First-principles data

Fe₄SnSi₃ (R3, no. 146), -0.5% uniaxial strain parallel to [0001]
functional: PBE
magnetic moment: 0.5 μB/atom